Simulation summary

Within r2SCAN+rVV10 with HSE06 band edges, the K₃Sb(0001)/cubic CdS(110) heterointerface is found to have a VBO (K₃Sb − CdS) of 2.20 eV and a CBO (K₃Sb − CdS) of 0.957 eV.
Within r2SCAN+rVV10 with HSE06 band edges, the AgAlO₂(101̄0)/CuInSe₂(110) heterointerface is found to have a VBO (AgAlO₂ − CuInSe₂) of -1.58 eV and a CBO (AgAlO₂ − CuInSe₂) of 0.560 eV.
Within r2SCAN+rVV10 with HSE06 band edges, the MgSe(100)/NaRhO₂(101̄4) heterointerface is found to have a VBO (MgSe − NaRhO₂) of -0.0996 eV and a CBO (MgSe − NaRhO₂) of -0.810 eV.
Within r2SCAN+rVV10 with HSE06 band edges, the Bi₄Si₃O₁₂(110)/Bi₁₂GeO₂₀(110) heterointerface is found to have a VBO (Bi₄Si₃O₁₂ − Bi₁₂GeO₂₀) of -0.580 eV and a CBO (Bi₄Si₃O₁₂ − Bi₁₂GeO₂₀) of 0.883 eV.
the tetragonal ZrO₂(001)/DyCl₃(001) heterointerface was studied in r2SCAN+rVV10 with HSE06 band edges (remark: 4f levels left out), where its VBO (ZrO₂ − DyCl₃) equals -0.657 eV and its CBO (ZrO₂ − DyCl₃) equals 0.251 eV.
the LiF(100)/LaOF(001) heterointerface was studied in r2SCAN+rVV10 with HSE06 band edges, where its VBO (LiF − LaOF) equals -2.73 eV and its CBO (LiF − LaOF) equals 2.72 eV.
the CaMg₂As₂(0001)/ZrSe₂(0001) heterointerface was studied in r2SCAN+rVV10 with HSE06 band edges, where its VBO (CaMg₂As₂ − ZrSe₂) equals 0.619 eV and its CBO (CaMg₂As₂ − ZrSe₂) equals 1.62 eV.
Within r2SCAN+rVV10 with HSE06 band edges, the YSF(101̄0)/CaS(100) heterointerface is found to have a VBO (YSF − CaS) of -1.07 eV and a CBO (YSF − CaS) of -0.931 eV.